| compound | system | method | remark | lower limit of log10 of the uptake-rate ratio Ru(0001)/Al2O3 at 150 °C | lower limit of log10 of the uptake-rate ratio Ru(0001)/Al2O3 at 250 °C | lower limit of log10 of the uptake-rate ratio Ru(0001)/Al2O3 at 350 °C | upper bound of log_10(r_Ru(0001)/r_Al2O3), r = uptake rate, at 150 °C | upper bound of log_10(r_Ru(0001)/r_Al2O3), r = uptake rate, at 250 °C | upper bound of log_10(r_Ru(0001)/r_Al2O3), r = uptake rate, at 350 °C |
|---|---|---|---|---|---|---|---|---|---|
| clean Ru(0001) vs. amorphous Al2O3 with 7.2 OH/nm² | initial uptake of tricarbonyl(trimethylenemethane)ruthenium after the inhibitor butanal (100 Pa; a layer with a one-molecule gap in each cell wherever it stays), precursor partial pressure 10 Pa | transition-state theory on rev-vdW-DF2//r2SCAN+rVV10 (no better than guessing on published processes) | this method missed its lab check on sticking probabilities; first steps on ideal surfaces, not a film's selectivity; one patch of a glass that a learned potential made; the limits are for a further step that takes 1 s or no time; the slab has a lower form; this approach missed its lab check on selectivity; uptake on Al2O3 is rough; uptake on Ru(0001) is rough | 5.6 | 4.9 | 4.4 | 9.3 | 8.0 | 7.9 |